Relaxed structures from a DFT study of the etch step *Pt + *Cl → PtCl(g) (the Pt is an adatom, and takes Cl from the terrace) on Pt(111) with 0.9 Cl per nm² on its terrace

They can include metastable forms and reference structures, such as a clean host or a free molecule. Learned potentials proposed many of the starting structures, and made any amorphous part.

A molecule (1 Cl and 1 Pt atoms, net moment 1 μB), relaxed in r2SCAN+rVV10:
2
pbc="F F F"
Pt 0.884 0.436 -0.397
Cl -0.884 -0.436 0.397
